Computed values

We ran DFT (LDA) on a (001)-oriented Sr2Pb surface (Pnma) (15.1 Å thin film) (remark: doubtful: it includes the strain energy of another functional's geometry) and found that its surface energy is 0.7 J/m².
When a (10-10)-oriented Al2O3 surface (P63/mmc) (5.2 Å thin film) is calculated with DFT (LDA) (remark: doubtful: it includes the strain energy of another functional's geometry), the surface energy is 1.5 J/m². Experiment gives Al2O3 (phase not stated) a mean surface energy of 0.905 J/m² (polycrystal).
We ran DFT (LDA) on a (100)-oriented Mo3IrPt2 surface (P2/m) (9.7 Å thin film) (remark: doubtful: it includes the strain energy of another functional's geometry) and found that its surface energy is 3.0 J/m².
We ran DFT (r2SCAN) on a (100)-oriented CsK2Au2 surface (Cmc21) (5.1 Å thin film) and found that its surface energy is 0.2 J/m².
When a (100)-oriented Mg3Ag2Ga9 surface (C2/m) (12.0 Å thin film) is calculated with MACE-MPA-0 (machine-learned potential), the surface energy is 0.6 J/m².
We ran hybrid DFT (HSE06) on a (100)-oriented Rb2NaMnF6 surface (I4/mmm) (11.7 Å thin film) and found that its surface energy is 0.4 J/m².
When the (11-20) surface of CsBiSTe (R3m) (10.9 Å film) is calculated with sX-LDA (remark: doubtful: it includes the strain energy of another functional's geometry), the surface energy is 0.4 J/m².
We ran DFT (LDA) on a (100)-oriented Ni3Ge surface (I4/mmm) (5.4 Å thin film) (remark: doubtful: it includes the strain energy of another functional's geometry) and found that its surface energy is 2.4 J/m².
We ran HISS+SOC on a (010)-oriented CsI2Br surface (Pnma) (13.1 Å thin film) (remark: doubtful: it includes the strain energy of another functional's geometry) and found that its surface energy is 0.1 J/m².
We ran DFT (LDA) on a (11-20)-oriented surface of pilsenite (Bi4Te3) (11.2 Å thin film) (remark: doubtful: it includes the strain energy of another functional's geometry) and found that its surface energy is 0.6 J/m².
When the (0001) surface of MgCu2Zn4 (R-3m) (18.5 Å film) is calculated with DFT (LDA) (remark: doubtful: it includes the strain energy of another functional's geometry), the surface energy is 1.3 J/m².
We ran MS-PBEl on a (110)-oriented WRh surface (P4/mmm) (5.8 Å thin film) (remark: doubtful: it includes the strain energy of another functional's geometry) and found that its surface energy is 3.5 J/m².
We ran hybrid DFT (HSE06) on a (100)-oriented VAu surface (P21/m) (10.9 Å thin film) (remark: doubtful: it includes the strain energy of another functional's geometry) and found that its surface energy is 1.3 J/m².
When the (101) surface of Ca5PdAg4 (P4/mmm) (3.5 Å film) is calculated with r2SCAN+D3(BJ) (remark: doubtful: it includes the strain energy of another functional's geometry), the surface energy is 1.0 J/m².
We ran HISS on a (010)-oriented Sc2GaAlN4 surface (C2/m) (4.6 Å thin film) (remark: doubtful: it includes the strain energy of another functional's geometry) and found that its surface energy is 3.1 J/m².
When a (100)-oriented YPdBi2 surface (P4/nmm) (9.2 Å thin film) is calculated with PET-OMAD-S (machine-learned potential), the surface energy is 0.8 J/m².
When a (110)-oriented Zr4CrZn3 surface (P4/mmm) (11.6 Å thin film) is calculated with hybrid DFT (HSE06) (remark: doubtful: it includes the strain energy of another functional's geometry), the surface energy is 1.4 J/m².
We ran DFT (PBEsol) on a (100)-oriented PdCuGa surface (I4mm) (4.6 Å thin film) and found that its surface energy is 1.6 J/m².
We ran DFT (r2SCAN) on the (010) surface of InGa3N2As2 (Cm) (5.4 Å film) and found that its surface energy is 0.2 J/m².
When a (100)-oriented BaPtZn3 surface (I4mm) (8.8 Å thin film) is calculated with hybrid DFT (HSE06) (remark: doubtful: it includes the strain energy of another functional's geometry), the surface energy is 0.5 J/m².
When the (001) surface of TiTaMo2 (Cmcm) (9.0 Å film) is calculated with DFT (r2SCAN), the surface energy is 2.5 J/m².
We ran PET-MAD-S 1.6 (machine-learned potential) on a (11-20)-oriented BaSiF6 surface (R-3m) (7.2 Å thin film) and found that its surface energy is 0.3 J/m².
We ran DFT (PBEsol) on a (001)-oriented Ir5Rh4 surface (Immm) (11.4 Å thin film) and found that its surface energy is 3.2 J/m².
When the (100) surface of TiSiO4 (P-421m) (10.9 Å film) is calculated with hybrid DFT (HSE06), the surface energy is 0.8 J/m².